Within HSE06, KFeAsF6 (space group C2, no. 5) is found to have a computed minimum direct energy gap of 4.14 eV.